Compound & Symmetry & Case & Theory & Remark & Result & expt. \\
\hline
Cs3HTe2 & P21/c & (111) surface & r2SCAN+rVV10 & perhaps lowered by a distortion & E$_{surf}$ 0.27 J m-2 & - \\
tetragonal Ca$_{3}$EuO$_{4}$ & #123 & - & PBEsol & - & Hubbard-I f-to-conduction-band excitation energy 0.8 eV & - \\
NiPtO2 & R-3m & (01-12) surface & r²SCAN & - & electron work function 5.22 eV & - \\
tetragonal KZnAsO$_{4}$ & #82 & - & r2SCAN+rVV10 & - & ρ$_{calc}$ 3.44 g/cc; formation energy ΔE$_{cp}$ relative to the most competing phases 57 meV per atom; E$_{coh}$ 4.15 eV per atom & - \\
cubic LaIr$_{7}$ & #225 & - & r²SCAN & - & cell volume per atom 15.7 A^3/atom & - \\
Heusler Ni$_{2}$ZrGa & #225 & - & r²SCAN & - & theoretical electronic band gap 0.00 eV & band gap = 0 eV (L2_1 Heusler, a metal, no gap) \\
orthorhombic Dy$_{3}$Ag$_{6}$Sn$_{5}$ (011) & #71 & - & RPBE & - & E$_{ad}$ of H using RPBE -0.21 eV; OH adsorption energy (RPBE) -1.37 eV; relative adsorption energy E$_{ad}$(H) − E$_{ad}$(OH) at the RPBE level 1.16 eV & - \\
orthorhombic Sc$_{2}$Au & #62 & - & r²SCAN & - & magnetic moment 0.00 μ_B/atom & - \\
tetragonal CuZn$_{2}$GaTe$_{4}$ & #121 & Tl atom occupying a Zn lattice site (Tl$_{Zn}$) & the study of a defect (r2SCAN, against HSE06's band edges) & - & ΔE$_{f}$ of the defect at midgap under optimal growth conditions for its formation 1.02 eV & - \\
CdBe4Te5 & I-4 & - & HSE06+D3 & - & theoretical electronic band gap 2.74 eV & - \\
CaVO2 & R-3m & (10-14) surface, on: anion, u: V 4 & r2SCAN+U with 4 eV on V & - & anion-site hydrogen adsorption energy ΔE$_{ads}$ 1.42 eV & - \\
Ba2Sc2O5 & Ima2 & - & r²SCAN & - & optical dielectric constant calculated with r2SCAN 3.98 & - \\
monoclinic Mg$_{2}$As$_{2}$O$_{7}$·2H$_{2}$O & #14 & F in an interstitial position (F$_{i}$) & r²SCAN & - & ΔV$_{rel}$(F_i) 7.5 Å³; net spin moment change of the simulation cell after inserting one fluorine atom 0.99 μB & - \\
Ti2TaMo2 & R-3m & (11-20) surface & r²SCAN & - & hydrogen adsorption energy calculated with the r²SCAN functional -1.12 eV; E$_{ads}$ of OH (r2SCAN) -2.478 eV; ΔE(H*) − ΔE(OH*) computed with r2SCAN 1.36 eV & - \\
orthorhombic Mn$_{3}$Ni & #25 & - & r²SCAN & - & surface energy for the energetically favored orientation and termination 1.83 J m-2; electron work function for the energetically most favorable surface orientation and termination 4.05 eV & - \\
Lu2IrIn & Fm-3m & (210) surface & r²SCAN & - & electron work function 3.55 eV & - \\
tetragonal CaYPt$_{4}$Si$_{4}$ & #99 & - & r²SCAN & - & bulk elastic modulus 152 GPa & - \\
cubic Li$_{2}$RhIn & #216 & - & r²SCAN & - & elastic shear modulus 27 GPa; Young's modulus (Y) 72 GPa & - \\
Ba3In2Sn2 & Immm & - & r²SCAN & - & bulk elastic modulus 32 GPa & - \\
monoclinic TiNbS$_{4}$ & #12 & - & optB86b-vdW & - & ρ$_{calc}$ 3.93 g/cc; formation energy ΔE$_{cp}$ relative to the most competing phases 23 meV per atom; D(E$_{F}$) 0.39 per eV per atom & - \\
YPO4 & P21/c & - & HSE06 & - & magnetic moment 0.00 μ_B/atom & - \\
tetragonal Hg$_{2}$Cd$_{2}$ZnTe$_{5}$ & #119 & Ag in an interstitial position (Ag$_{i}$) & r2SCAN+rVV10 & - & ΔV$_{rel}$(Ag_i) 19.8 Å³; net spin moment change of the simulation cell after inserting one silver atom 0.00 μB & - \\
monoclinic NaSb (10$\bar{1}$) & #14 & - & r2SCAN+rVV10 & - & E$_{surf}$ 0.34 J m-2 & - \\
orthorhombic KCu$_{2}$TaSe$_{4}$ & #40 & - & r²SCAN & - & formation energy per atom -0.86 eV per atom & - \\